{"formula": "gaseous ZrCp2I2", "xc": "PBE0-D3(BJ)", "molecular dipole [D]": 5.31, "highest occupied molecular orbital (HOMO) energy [eV]": -6.61, "computed HOMO/LUMO gap, ΔE_H-L [eV]": 4.30, "ZPVE [kJ/mol]": 450.6, "standard molar entropy at 298 K [J/(mol K)]": 499, "harmonic vibrational frequency of the most intense IR band [cm^-1]": 833}
{"formula": "gaseous AlMeCl2(CO)", "xc": "PBE0-D3(BJ)", "molecular dipole [D]": 3.17, "highest occupied molecular orbital (HOMO) energy [eV]": -8.49, "computed HOMO/LUMO gap, ΔE_H-L [eV]": 5.99, "ZPVE [kJ/mol]": 121.2, "standard molar entropy at 298 K [J/(mol K)]": 398, "harmonic vibrational frequency of the most intense IR band [cm^-1]": 2297}
{"formula": "gaseous HfCpBr2", "case": "name: dibromo(cyclopentadienyl)hafnium", "xc": "ωB97M-V without VV10//ωB97X-D3(BJ)", "μ_tot [D]": 3.59}
{"formula": "free pair of neutral lithium and neon atoms", "case": "lowest electronic state found, positive if the Ne end is positive", "xc": "scalar-relativistic r2SCAN", "dipole moment μ at an interatomic distance of 1.2 Å [D]": 2.67, "dipole moment μ at an interatomic distance of 1.3 Å [D]": 2.70, "dipole moment μ at an interatomic distance of 1.4 Å [D]": 2.71, "dipole moment μ at an interatomic distance of 1.5 Å [D]": 2.69, "dipole moment μ at an interatomic distance of 1.6 Å [D]": 2.65, "dipole moment μ at an interatomic distance of 1.8 Å [D]": 2.48}